1. complex formation equilibrium C$_{3}$H$_{4}$N$_{2}$ + [Cd(C$_{3}$H$_{4}$N$_{2}$)(H$_{2}$O)$_{5}$]²⁺ ⇌ [Cd(C$_{3}$H$_{4}$N$_{2}$)$_{2}$(H$_{2}$O)$_{4}$]²⁺ + H$_{2}$O in aqueous medium, ligand, in any protonation state: imidazole: LC-ωPBE-D3(BJ)/SMD//B3LYP-D4 with no outer waters (remark: the same calculation in ωB97M-V/SMD missed its lab check; the method's mean absolute error on like measurements is 10.4 log units) log10 of the binding constant at 25 °C 3.7
2. the aqueous equilibrium [Ag(C2H4NO2)(H2O)2] + C2H4NO2⁻ ⇌ [Ag(C2H4NO2)2]⁻ + 2 H2O, ligand, in any protonation state: glycinate: ωB97M-V/SMD//B3LYP-D4 with 12 explicit outer waters (remark: this method missed its lab check; the method's mean absolute error on like measurements is 2.5 log units) log10 of the binding constant at 25 °C 6.5, standard Gibbs energy of reaction at 25 °C -37.3 kJ/mol
3. [Ce(H$_{2}$O)$_{8}$]³⁺(aq) + C$_{6}$H$_{15}$NO$_{3}$(aq) ⇌ [Ce(C$_{6}$H$_{15}$NO$_{3}$)(H$_{2}$O)$_{5}$]³⁺(aq) + 3 H$_{2}$O, ligand, in any protonation state: triethanolamine: PBE0-D3(BJ)/SMD//B3LYP-D4 with 12 explicit outer waters (remark: the same calculation in ωB97M-V/SMD missed its lab check; the method's mean absolute error on like measurements is 3.3 log units) log10 of the binding constant at 25 °C 5.1
4. the aqueous equilibrium [Ce(H2O)8]³⁺ + C2H6O7P2²⁻ ⇌ [Ce(C2H6O7P2)(H2O)6]⁺ + 2 H2O, ligand, in any protonation state: 1-hydroxyethane-1,1-diphosphonate: ωB97M-V/SMD//B3LYP-D4 with 12 explicit outer waters (remark: this method missed its lab check; the method's mean absolute error on like measurements is 2.5 log units) log10 of the binding constant at 25 °C 10.6, standard Gibbs energy of reaction at 25 °C -60.6 kJ/mol
5. the aqueous equilibrium [Bi(H3SiO4)(H2O)7]²⁺ + H3SiO4⁻ ⇌ [Bi(H3SiO4)2(H2O)3]⁺ + 4 H2O, ligand, in any protonation state: silicate: r²SCAN-D4/SMD//B3LYP-D4 with no outer waters (remark: the same calculation in ωB97M-V/SMD missed its lab check; the method's mean absolute error on like measurements is 10.1 log units) log10 of the binding constant at 25 °C 17.2
6. formation of [Bi(NO$_{3}$)$_{2}$(H$_{2}$O)$_{4}$]⁺ from [Bi(NO$_{3}$)(H$_{2}$O)$_{7}$]²⁺ and NO$_{3}$⁻ with release of 3 H$_{2}$O in aqueous solution, ligand, in any protonation state: nitrate: ωB97M-V/SMD//B3LYP-D4 with 12 explicit outer waters (remark: this method missed its lab check; the method's mean absolute error on like measurements is 2.5 log units; a species often fell apart among outer waters; a structure keeps a stray imaginary mode) log10 of the binding constant at 25 °C 2.5, standard Gibbs energy of reaction at 25 °C -14.3 kJ/mol
7. Cl⁻ coordination to the [SnCl(H$_{2}$O)$_{3}$]⁺ cation in water, giving neutral [SnCl$_{2}$(H$_{2}$O)] with loss of 2 H$_{2}$O: LC-ωPBE-D3(BJ)/SMD//B3LYP-D4 with no outer waters (remark: the same calculation in ωB97M-V/SMD missed its lab check; the method's mean absolute error on like measurements is 10.4 log units) log10 of the binding constant at 25 °C 11.1
8. the aqueous equilibrium [Au(C3H4N2)(OH)] + C3H3N2⁻ ⇌ [Au(C3H3N2)2]⁻ + H2O, ligand, in any protonation state: imidazole: r²SCAN-D4/SMD//B3LYP-D4 with no outer waters (remark: the same calculation in ωB97M-V/SMD missed its lab check; the method's mean absolute error on like measurements is 10.1 log units) log10 of the binding constant at 25 °C 10.3
9. reaction [Fe(H$_{2}$O)$_{6}$]²⁺(aq) + Br⁻(aq) ⇌ [FeBr(H$_{2}$O)$_{5}$]⁺(aq) + H$_{2}$O: ωB97M-V/SMD//B3LYP-D4 with no outer waters (remark: this method missed its lab check; the method's mean absolute error on like measurements is 9.3 log units) log10 of the binding constant at 25 °C 6.1, standard Gibbs energy of reaction at 25 °C -34.8 kJ/mol
10. reaction [In(C$_{2}$H$_{4}$NO$_{2}$)$_{2}$(H$_{2}$O)$_{2}$]⁺ + C$_{2}$H$_{4}$NO$_{2}$⁻ ⇌ [In(C$_{2}$H$_{4}$NO$_{2}$)$_{3}$] + 2 H$_{2}$O in aqueous solution, ligand, in any protonation state: glycinate: ωB97M-V/SMD//B3LYP-D4 with 12 explicit outer waters (remark: this method missed its lab check; the method's mean absolute error on like measurements is 2.5 log units) log10 of the binding constant at 25 °C 7.1, standard Gibbs energy of reaction at 25 °C -40.6 kJ/mol
11. reaction [Ru(C$_{3}$H$_{2}$O$_{4}$)(H$_{2}$O)$_{4}$] + C$_{3}$H$_{2}$O$_{4}$²⁻ ⇌ [Ru(C$_{3}$H$_{2}$O$_{4}$)$_{2}$(H$_{2}$O)$_{2}$]²⁻ + 2 H$_{2}$O in aqueous solution, ligand, in any protonation state: malonate: LC-ωPBE-D3(BJ)/SMD//B3LYP-D4 with no outer waters (remark: the same calculation in ωB97M-V/SMD missed its lab check; the method's mean absolute error on like measurements is 10.4 log units) log10 of the binding constant at 25 °C 10.7
12. formation of [Rh(NH$_{3}$)$_{3}$(H$_{2}$O)$_{3}$]³⁺ from [Rh(NH$_{3}$)$_{2}$(H$_{2}$O)$_{4}$]³⁺ and NH$_{3}$ in water with loss of H$_{2}$O: PBE0-D3(BJ)/SMD//B3LYP-D4 with no outer waters (remark: the same calculation in ωB97M-V/SMD missed its lab check; the method's mean absolute error on like measurements is 10.0 log units) log10 of the binding constant at 25 °C 13.4
13. conversion of aqueous [Co(H$_{3}$SiO$_{4}$)(H$_{2}$O)$_{5}$]²⁺ to [Co(H$_{3}$SiO$_{4}$)$_{2}$(H$_{2}$O)$_{4}$]⁺ by uptake of H$_{3}$SiO$_{4}$⁻ and loss of H$_{2}$O, ligand, in any protonation state: silicate: PBE0-D3(BJ)/SMD//B3LYP-D4 with 12 explicit outer waters (remark: the same calculation in ωB97M-V/SMD missed its lab check; the method's mean absolute error on like measurements is 3.3 log units) log10 of the binding constant at 25 °C 4.9
14. ligand exchange [Ge(H$_{2}$O)$_{4}$]²⁺ + C$_{4}$H$_{4}$O$_{6}$²⁻ ⇄ [Ge(C$_{4}$H$_{4}$O$_{6}$)(H$_{2}$O)]⁰ + 3 H$_{2}$O in aqueous medium, ligand, in any protonation state: L-tartrate: r²SCAN-D4/SMD//B3LYP-D4 with no outer waters (remark: the same calculation in ωB97M-V/SMD missed its lab check; the method's mean absolute error on like measurements is 10.1 log units) log10 of the binding constant at 25 °C 27.0
15. ligand exchange [Co(H$_{2}$O)$_{6}$]²⁺ + C$_{7}$H$_{3}$NO$_{4}$²⁻ ⇄ [Co(C$_{7}$H$_{3}$NO$_{4}$)(H$_{2}$O)$_{3}$]⁰ + 3 H$_{2}$O in aqueous medium, ligand, in any protonation state: dipicolinate: LC-ωPBE-D3(BJ)/SMD//B3LYP-D4 with no outer waters (remark: the same calculation in ωB97M-V/SMD missed its lab check; the method's mean absolute error on like measurements is 10.4 log units) log10 of the binding constant at 25 °C 20.9
16. the aqueous equilibrium [Al(C6H4O2)2(H2O)2]⁻ + C6H4O2²⁻ ⇌ [Al(C6H4O2)3]³⁻ + 2 H2O, ligand, in any protonation state: catecholate: r²SCAN-D4/SMD//B3LYP-D4 with no outer waters (remark: the same calculation in ωB97M-V/SMD missed its lab check; the method's mean absolute error on like measurements is 10.1 log units) log10 of the binding constant at 25 °C 20.8